Cu4Sb4SeS3Te4 (#6)
functional: MACE-MPA-0+D3(BJ) (machine-learned potential)
cell volume per atom: 24 Å³/atom